Calculated properties

Th(HPO3)2 (P-3m1)
functional: r2SCAN+rVV10
in-plane (ab) hole effective mass: 2.4 m₀
c-axis hole effective mass: 5.5 m₀

TlErMo2O8 (P-3m1)
functional: r²SCAN
in-plane (ab) hole effective mass: 5.0 m₀
c-axis hole effective mass: 0.81 m₀